Calculated properties

| Crystal | Symmetry | Method | DOS within ~0.2 eV of E_F [states/eV per atom] |
|---|---|---|---|
| SnSeTe | P6₃mc | optB88-vdW | 0.329 |